Task: estimate the PBE result for ZrTa2Mo (P2/m) (at 10 GPa).
Answer: a-axis length 2.895 Å, length of lattice vector b 4.595 Å, c lattice constant 5.414 Å, ρ 12.94 g/cm^3, mean nearest-neighbour (NN) spacing 2.765 Å and average Ta-site bond length (14 nearest neighbors) 3.031 Å

Task: estimate the PBE result for AgLi (P3m1) (uniaxial [112̄0] strain of +2%).
Answer: a-axis length 2.904 Å, c lattice constant 9.447 Å, ρ 5.420 g/cm^3, mean nearest-neighbour (NN) spacing 2.765 Å, shortest Ag nearest-neighbour distance 2.764 Å and maximum first-shell bond length around silver 2.995 Å
In the lab, unstrained AgLi (CsCl type, Pm-3m) shows a density of 5.99 g/cm³.

Task: estimate the PBE result for carborundum (P6₃mc) (+0.8% (0001) biaxial strain).
Answer: a-axis length 3.119 Å, c lattice constant 40.44 Å, ρ 3.126 g/cm^3, mean nearest-neighbour (NN) spacing 1.902 Å, shortest C nearest-neighbour distance 1.899 Å and maximum first-shell bond length around carbon 1.908 Å
When unstrained SiC (α, P63mc) is measured, the density is 3.17 g/cm³ (ceramic, sintered with B and Al additions, about 99% dense).

Task: estimate the PBEsol result for Nb₃O₈Ti (P2/m) (uniaxial [001] strain of +0.75%).
Answer: a-axis length 4.798 Å, length of lattice vector b 2.916 Å, c lattice constant 9.707 Å, ρ 5.559 g/cm^3, mean nearest-neighbour (NN) spacing 1.992 Å and shortest Nb nearest-neighbour distance 2.008 Å

Task: estimate the PBE result for delta′-NbN (P63/mmc) (at 10 GPa).
Answer: a-axis length 2.953 Å, c lattice constant 5.509 Å, ρ 8.532 g/cm^3, mean nearest-neighbour (NN) spacing 2.192 Å, shortest N nearest-neighbour distance 2.192 Å and maximum first-shell bond length around nitrogen 2.192 Å
As measured, NbN (hexagonal) at ambient pressure has a density of 8.4 g/cm³. As measured, NbN (δ', hexagonal, P63/mmc) at ambient pressure has a = 2.965, c = 5.535 Å.

Q: What does PBEsol give for O₆Pb₂SnTi (P4/mmm) (under 12 GPa)?
A: The a-axis length is 3.929 Å, the c lattice constant is 7.816 Å, the ρ is 9.314 g/cm^3, the mean nearest-neighbour (NN) spacing is 2.092 Å, the shortest Sn nearest-neighbour distance is 1.965 Å and the maximum first-shell bond length around tin is 2.023 Å.

Task: estimate the PBE result for K4CrPtF12 (R-3m) (+0.5% biaxial strain in the (0001) plane).
Answer: a-axis length 6.017 Å, c lattice constant 29.23 Å, ρ 3.431 g/cm^3, mean nearest-neighbour (NN) spacing 2.143 Å, shortest F nearest-neighbour distance 1.844 Å and maximum first-shell bond length around fluorine 1.963 Å

Q: What does PBE give for CsLuO₈S₂ (C2/m)?
A: The a-axis length is 9.394 Å, the length of lattice vector b is 5.417 Å, the c lattice constant is 8.806 Å, the ρ is 3.706 g/cm^3, the mean nearest-neighbour (NN) spacing is 1.690 Å and the lattice angle β of the conventional cell is 90.53 °.